formula & space group & system & method & remark & result \\
\hline
Sc3Ag3InSe8 & R-3m & neutral Sc interstitial, 30-atom cell & DFT (PBEsol) & - & mean density of states in a window of roughly ±0.4 eV centred on EF 0.170 states/eV per atom \\
diamond-cubic Ge & Fd-3m & - & DFT-LDA & - & mean density of states in a window of roughly ±0.4 eV centred on EF 0.051 states/eV per atom \\
TaPt3Se6Te2 & P3m1 & neutral Se vacancy (site 1 of 6), 36-atom cell & r2SCAN+rVV10 & - & mean density of states in a window of roughly ±0.4 eV centred on EF 0.300 states/eV per atom \\
RuCs₂Cl₅Br & I4mm & neutral ruthenium vacancy defect, 36-atom simulation cell & WC & - & mean density of states in a window of roughly ±0.4 eV centred on EF 0.427 states/eV per atom; spin polarization P close to the Fermi level -78.18 %; net spin magnetisation per cell 5.974 μ_B; maximum spin magnetic moment on a single atom 1.390 μ_B \\
MnCr₂V & I4/mmm & - & HSEsol & - & mean density of states in a window of roughly ±0.4 eV centred on EF 0.331 states/eV per atom \\
ordered InP₀.₅Sb₀.₅ & P1̄ & - & OFR2 & - & mean density of states in a window of roughly ±0.4 eV centred on EF 0.316 states/eV per atom \\
AlCu₄Y₂Ge₃ & C222 & zinc at the germanium position (5-fold site), 1 out of 9 & r2SCAN meta-GGA & - & mean density of states in a window of roughly ±0.4 eV centred on EF 0.312 states/eV per atom \\
InCu₆Si & Pmm2 & - & r2SCAN meta-GGA & - & mean density of states in a window of roughly ±0.4 eV centred on EF 0.278 states/eV per atom \\
Ta6C5 & C2/m & - & r2SCAN+rVV10 & - & mean density of states in a window of roughly ±0.4 eV centred on EF 0.301 states/eV per atom \\
FeW₃B₃ & Cmcm & molybdenum at the tungsten position (15-fold site), 1 out of 18 & vdW-DF2 & - & mean density of states in a window of roughly ±0.4 eV centred on EF 0.525 states/eV per atom \\
Ga₂InBa₅ & Fmmm & - & DFT (PBEsol) & - & mean density of states in a window of roughly ±0.4 eV centred on EF 1.194 states/eV per atom \\
AuNi₄S₈ & F4̄3m & - & r2SCAN meta-GGA & - & mean density of states in a window of roughly ±0.4 eV centred on EF 0.516 states/eV per atom \\
AlGaCu₂Pd₂Zr₂ & P4̄m2 & - & optPBE-vdW & - & mean density of states in a window of roughly ±0.4 eV centred on EF 0.418 states/eV per atom \\
α-WC & - & - & DFT (PBEsol) & - & mean density of states in a window of roughly ±0.4 eV centred on EF 0.164 states/eV per atom \\
La5Ag & P4/mmm & Cd substituting for Ag, 1 in 4 & DFT (PBEsol) & - & mean density of states in a window of roughly ±0.4 eV centred on EF 1.358 states/eV per atom \\
Sc2Co3Ga & R-3m & - & TASK & doubtful: a missing or small moment may come from starting with too little spin, or none & mean density of states in a window of roughly ±0.4 eV centred on EF 1.172 states/eV per atom \\